## trigonal ordered ZnS0.25Se0.75 (P3m1, trigonal)
PET-OMAD-S (machine-learned potential) results
V/N: 22 A^3/atom

## tetragonal BeCu2SnTe4 (I-4, tetragonal), -0.8% uniaxial strain parallel to [100]
MACE-MPA-0 (machine-learned potential) results
E_strain: 0.208 meV per atom
longitudinal stress in uniaxial tension (+) or compression (−): -0.299 GPa

## hexagonal Ag3Ga2Sr (P6/mmm, hexagonal)
PBEsol results
density of electronic states g(E) within roughly 0.2 eV on either side of the Fermi level: 0.493 states/eV per atom
free-carrier plasma energy averaged over all directions: 5.282 eV
in-plane Drude plasma frequency: 4.482 eV
Drude plasma energy ħω_p along the c axis: 6.596 eV
(ρλ)_avg over directions: 13.71 10⁻¹⁶ Ω m²
ab-plane ρ × λ: 15.69 10⁻¹⁶ Ω m²

## tetragonal CdSe2Sn (P4/mmm, tetragonal), cell parameters taken from CdHgSe2
HSEsol results
lowest optical phonon frequency at Γ (imaginary shown as negative): 46.65 cm^-1